DFT results

| Crystal | Symmetry | Theory | Magnetic moment [μB/atom] |
|---|---|---|---|
| rhombohedral TaNbC2 | No. 166 | r2SCAN | 0.00 |